Task: estimate the PET-MAD-S 1.6 (machine-learned potential) result for InSc2Al4N7 (No. 160).
Answer: mean atomic volume 12.2 Å³ per atom